Task: estimate the LDA result for the (10-10) face of Mg<sub>3</sub>Rh<sub>4</sub>Ti [R-3m] (5.0 Å film).
Answer: theoretical E<sub>gap</sub> 0.00 eV

Q: What does r2SCAN give for a neutral Pd monovacancy (site 5 of 5) in AgHfPd<sub>14</sub> [P4/mmm] (32-atom cell)?
A: The N(E) within ~0.4 eV of E<sub>F</sub> is 1.028 states/eV per atom.

Q: What does HSEsol give for the (11-20) surface of SrIn2P2 [R-3m] (6.1 Å film)?
A: The valence band maximum below the vacuum level is 3.86 eV.

Task: estimate the PET-OMAD-S (machine-learned potential) result for Al<sub>3</sub>As<sub>4</sub>GaIn<sub>2</sub>N<sub>2</sub> [Cm].
Answer: V/N 19.7 Å^3/atom

Task: estimate the r2SCAN result for Ga incorporated on the Sn sublattice (next to 3 Ge and 1 Sn) in Ge<sub>6</sub>SiSn<sub>5</sub> [P1] (1 in 10).
Answer: cell parameter a 4.216 Å, lattice constant b 7.362 Å, unit-cell parameter c 11.28 Å, mean dopant-site bond length (CN = 4) 2.502 Å and volume change per atom -2.146 %

Q: What does PBEsol give for Au incorporated on the Rh sublattice in Bi<sub>2</sub>RhY [C2/m] (1 in 8)?
A: The substitutional energy is 0.38 eV.

Q: What does HSE06 give for the (110) surface of FeCo4Al3 [P4/mmm] (4.0 Å film) (remark: doubtful: it includes the strain energy of another functional's geometry)?
A: The surface energy per unit area is 1.97 J m-2.

Q: What does PBEsol give for Zn incorporated on the Cu sublattice (next to 2 Co, 6 Cu and 4 Ni) in CoCu<sub>2</sub>Ni [P2/m] (25% Zn)?
A: The cell parameter a is 4.333 Å, the lattice constant b is 2.463 Å, the unit-cell parameter c is 4.375 Å, the mean dopant-site bond length (CN = 12) is 2.494 Å and the volume change per atom is 1.373 %.

Q: What does MACE-MPA-0 (machine-learned potential) give for hexagonal perovskite Cl<sub>3</sub>CoRb [P6<sub>3</sub>/mmc]?
A: The V/N is 26.2 Å^3/atom.

Q: What does SCAN+rVV10 give for a nanosheet of S<sub>2</sub>Se<sub>4</sub>Sn<sub>2</sub>Zr (remark: doubtful)?
A: The electron affinity is 5.67 eV.

Q: What does PBEsol give for the (001) face of AsMgPd<sub>2</sub> [Pnma] (5.6 Å film)?
A: The N(E) within ~0.2 eV of E<sub>F</sub> is 0.567 states/eV per atom.

Q: What does r2SCAN give for Sc2PdGa3 [P63/mmc]?
A: The N(E) within ~0.4 eV of E<sub>F</sub> is 0.724 states/eV per atom.

Task: estimate the HSE06 result for the (0001) surface of Mn2Ga2Si [P-3m1] (14.9 Å film) (remark: doubtful).
Answer: WF 4.80 eV

Q: What does PBEsol give for Bi<sub>2</sub>HgSn<sub>2</sub> [P-1]?
A: The N(E) within ~0.2 eV of E<sub>F</sub> is 0.479 states/eV per atom, the Voigt–Reuss–Hill shear modulus is 15.83 GPa, the aggregate Young's modulus Y (VRH) is 43.06 GPa, the Poisson's ratio (Voigt–Reuss–Hill average) is 0.360, the aggregate compressional wave velocity V<sub>P</sub> is 2.681 km/s and the polycrystalline shear wave velocity is 1.254 km/s.

Q: What does WC give for GaGe<sub>2</sub>Sb [I-42d]?
A: The N(E) within ~0.4 eV of E<sub>F</sub> is 0.065 states/eV per atom.

Q: What does HSE06 give for a neutral P self-interstitial in PPdS [P2<sub>1</sub>3] (24-atom cell, from the pure elements) (remark: doubtful: it includes the strain energy of another functional's geometry)?
A: The formation energy E<sub>f</sub> is 2.26 eV.

Task: estimate the r2SCAN+rVV10 result for a sheet of LaHBr2 [P63/mmc] (3 layers).
Answer: electron affinity 3.11 eV

Q: What does PET-MAD-S 1.6 (machine-learned potential) give for a neutral Al monovacancy (next to 6 Al, 3 Cu and 3 Nb) in Al<sub>8</sub>Cu<sub>2</sub>MoNb [P312] (36-atom cell, from the pure elements)?
A: The formation energy E<sub>f</sub> is 1.26 eV.

Q: What does r2SCAN give for Ge substituting for Mn in MnGa4 [R-3m] (1 in 6)?
A: The N(E) within ~0.4 eV of E<sub>F</sub> is 0.328 states/eV per atom, the spin polarisation near the Fermi level is 6.35 %, the net spin magnetisation per cell is 2.041 Bohr magnetons and the maximum spin magnetic moment on a single atom is 2.427 Bohr magnetons.

Q: What does PBEsol+SOC give for AlPt<sub>3</sub> [I4/mcm]?
A: The N(E) within ~0.4 eV of E<sub>F</sub> is 0.543 states/eV per atom.

Task: estimate the SCAN+rVV10 result for Ge<sub>2</sub>HfTa<sub>2</sub> [P4/mbm].
Answer: theoretical E<sub>gap</sub> 0.00 eV

Task: estimate the HSE12s result for Be incorporated on the Cd sublattice in wurtzite CdSe (5.56% Be).
Answer: theoretical largest gap near E<sub>F</sub> 1.784 eV and theoretical energy gap between occupied and unoccupied states 1.784 eV
As measured, undoped CdSe (P63mc) has a band gap of 1.7 eV (bulk).

Task: estimate the PBEsol+DMFT result for S<sub>3</sub>V<sub>2</sub> [R-3c].
Answer: max. long-lived d moment (PM state) 0.807 Bohr magnetons, largest instantaneous d-electron local moment 2.007 Bohr magnetons and quasiparticle mass enhancement 2.030

Task: estimate the PBEsol result for Ba<sub>3</sub>Ca<sub>2</sub>O<sub>12</sub>SrTc<sub>2</sub> [P-4].
Answer: D<sub>calc</sub> 5.719 g/cm3, mean nearest-neighbour (NN) spacing 2.100 Å, cell parameter a 5.809 Å, unit-cell parameter c 8.325 Å, average distance from Ba to its 12 nearest neighbors 2.936 Å and average distance from Sr to its 12 nearest neighbors 2.907 Å

Task: estimate the TASK result for the (010) surface of K2PdS2 [Cmc21] (11.5 Å film).
Answer: valence band maximum below the vacuum level 2.66 eV

Task: estimate the vdW-DF2 result for Ag<sub>8</sub>MgSn<sub>2</sub> [C2/m].
Answer: N(E) within ~0.4 eV of E<sub>F</sub> 0.279 states/eV per atom

Q: What does r2SCAN give for NiPt<sub>2</sub>Te<sub>6</sub> [P-31m]?
A: The D<sub>calc</sub> is 8.951 g/cm3, the mean nearest-neighbour (NN) spacing is 2.633 Å, the cell parameter a is 6.910 Å, the unit-cell parameter c is 5.448 Å and the average distance from Pt to its 6 nearest neighbors is 2.695 Å.

Task: estimate the r2SCAN+SOC result for a neutral As-on-Bi antisite in AsBiRh<sub>2</sub> [P2<sub>1</sub>/c] (32-atom cell).
Answer: N(E) within ~0.4 eV of E<sub>F</sub> 0.531 states/eV per atom

Task: estimate the r2SCAN result for the (010) face of Ga<sub>4</sub>PdPtSc<sub>2</sub> [Amm2] (6.3 Å film).
Answer: WF 4.40 eV

Task: estimate the HSE06 result for AgF<sub>4</sub>NaO<sub>4</sub>V<sub>2</sub> [P2/c].
Answer: theoretical largest gap near E<sub>F</sub> 3.622 eV and theoretical energy gap between occupied and unoccupied states 3.622 eV

Task: estimate the PBEsol result for Co<sub>5</sub>FePd [R3m].
Answer: cell parameter a 2.528 Å, unit-cell parameter c 42.74 Å, D<sub>calc</sub> 9.625 g/cm3, mean nearest-neighbour (NN) spacing 2.451 Å and shortest nearest-neighbor distance 2.419 Å

Q: What does r2SCAN+SOC give for CdGa<sub>11</sub>Sc<sub>4</sub> [Ama2] (far pair)?
A: The N(E) within ~0.4 eV of E<sub>F</sub> is 0.322 states/eV per atom.